DFT results

Task: estimate the r2SCAN result for SnGePb3Si3 (Cm, #8).
Answer: density of states within about 0.4 eV of the Fermi level 0.125 states/eV per atom

Q: What does optB88-vdW give for AgCu2GaS4 (Pmn21, #31)?
A: The density of states within about 0.4 eV of the Fermi level is 0.649 states/eV per atom.